Rb2Ag2HfTe4 in C2/m / PET-OMat-S (machine-learned potential) / shear modulus (VRH average) 13.13 GPa / VRH Young's modulus 33.63 GPa / Hill-averaged Poisson ratio 0.280 / longitudinal sound speed in the polycrystalline material 2.661 km s⁻¹ / polycrystalline shear wave velocity 1.470 km s⁻¹ / Debye temperature from elastic wave velocities 152.6 K
Co2Ge2Np in I4/mmm / HSE12s / DOS near E_F (about ±0.2 eV) 0.500 states/eV per atom / spin polarization P close to the Fermi level 68.67 % / maximum local spin moment 3.318 Bohr magnetons
GaAlSTeSe in P1 / DFT-PBEsol / mean atomic volume 26.0 A^3/atom
Ge2RuSn3Y3 in P-62m, ε_[1-100] = +0.75%, uniaxial / hybrid DFT (HSE06) / DOS near E_F (about ±0.2 eV) 0.403 states/eV per atom / strain-induced change in total energy -0.637 meV/atom / uniaxial stress (+ tensile, − compressive) -0.763 GPa
thortveitite-type As2Mg2O7 in C2/m, ε_[010] = -1%, uniaxial / PBEsol0 / E_onset (α = 10 μm⁻¹) 7.130 eV / R at 589 nm 6.283 % / n(589 nm) 1.669 / k at 589 nm 0.000 / n(193 nm) 1.908 / k at 193 nm 0.050
C8H8ClNO6 in P-1, P = 6 GPa / HSEsol / calculated band-gap energy 3.10 eV
CFHgO3Rb in P-6m2, at the lattice parameters of RbCdCO3F / DFT (r2SCAN) / electron effective mass 0.30 m0
BaBi4CaLi2 in Imma / DFT (r2SCAN) / mean atomic volume 30.6 A^3/atom